initially bare Cu(100), after adsorbing 15.8 F per nm² (1.01 nm² cell) was studied in r2SCAN+rVV10 (remark: a rebuilt layer, which a real surface needn't reach; from a provisional projection), where its ⟨ICOHP⟩ of F–Cu bonds for an added F atom bound to 3 Cu with at least one of them over 0.6 Å higher than itself equals -1.25 eV and its F–Cu bond order ⟨ICOBI⟩ for added F with 3-fold Cu coordination and at least one bonded Cu more than 0.6 Å above it equals 0.14.